First-principles data

* wurtzite gallium(III) nitride (space group P6_3mc), gallium on the nitrogen site (Ga_N), charge +1, spin 3/2, about C3v symmetry, nucleus: Ga with 4 N at 1.96 to 1.97 Å, 3.27 Å from the atom with the most spin: DD-PBE0 on HSE06 geometries (remark: the isotropic part lacks core polarization) isotropic ⁶⁹Ga hyperfine coupling a -10.8 MHz, axial ⁶⁹Ga hyperfine coupling b (A∥ = a + 2b) 0.16 MHz
* beta-gallia, aluminum–oxygen defect pair (Al_Ga–O_i), charge +1, spin 1/2, on the Ga site with 6 O at a mean 2.00 Å, about C1 symmetry, nucleus: Ga with 6 O at 1.91 to 2.09 Å, 2.91 Å from the atom with the most spin: DD-PBE0 on HSE06 geometries (remark: the isotropic part lacks core polarization) isotropic ⁶⁹Ga hyperfine coupling a -19.5 MHz, axial ⁶⁹Ga hyperfine coupling b (A∥ = a + 2b) -0.12 MHz